First-principles data

When the point defect Ca_{Sn} in rutile tin dioxide (charge +1, spin 3/2, about Cs symmetry, nucleus: Sn with 6 O at 2.00 to 2.11 Å, 2.09 Å from the atom with the most spin) is calculated with DD-PBE0 on HSE06 geometries (remark: the ground state is unsure; the isotropic part lacks core polarization), the isotropic ¹¹⁹Sn hyperfine coupling constant A_iso is 112 MHz and the ¹¹⁹Sn dipolar hyperfine coupling T (A∥ = a_iso + 2T) is -0.46 MHz.